Crystal  Symmetry  Functional  Minimum eigenvalue of the electron-phonon resistivity tensor ρe-ph at 300 K [uOhm cm]  Ratio of the largest to the smallest principal resistivity  Phonon-limited resistivity at 77 K from the Ziman formula (r2SCAN) [uOhm cm]  Temperature coefficient of the phonon-limited resistivity at 300 K in r2SCAN [% per K]  Electron transport lifetime τtr at 300 K (Drude model, r2SCAN) [fs]  ħω_p (r²SCAN) [eV]
rhombohedral Li₂SrAl₄  #166  r2SCAN  31.23  1.33  5.56  0.369  8.7  4.08